[DFT-PBEsol] Ir2Y5LaO14 (C2/m): magnetic moment = 0.2 μB/atom
[DFT-r2SCAN] NaFeH3 (P63/mmc), (11-20) surface, 7.5 Å film: magnetic moment = 0.4 μB/atom
[DFT-HSE06] In2Co (Fddd), (100) facet, t_film = 5.2 Å: magnetic moment = 0.5 μB/atom
[DFT (LDA)] Ni6Ir2Mn (P-1), (100) facet, t_film = 8.6 Å (remark: not the ground state): magnetic moment = 0.7 μB/atom
[DFT-HSE06] NbCoNiAl (F-43m), (110) surface, 6.3 Å film: magnetic moment = 0.4 μB/atom
[DFT-HSE06] copper(II) hexafluorozirconate (CuZrF6) (C2/m), (001) facet, t_film = 8.3 Å (remark: doubtful): magnetic moment = 0.1 μB/atom
[PBEsol+SOC] NbMnCoGa (F-43m), (110) surface, 4.2 Å film: magnetic moment = 0.4 μB/atom
[DFT-r2SCAN] Ni7Fe2 (P-31m), (0001) facet, t_film = 12.0 Å: magnetic moment = 1.2 μB/atom
[r2SCAN+rVV10] Ga2CrS4 (P-3m1): magnetic moment = 0.6 μB/atom
[DFT-PBEsol] Co2CaAs2 (I4/mmm), (101) facet, t_film = 7.4 Å: magnetic moment = 0.0 μB/atom
[DFT-HSE06] NiFe2Mn (P4mm), (110) facet, t_film = 6.9 Å: magnetic moment = 2.7 μB/atom
[r2SCAN+rVV10] CrTa2Se6 (C2/m), freestanding sheet, 1-layer slab: magnetic moment = 0.3 μB/atom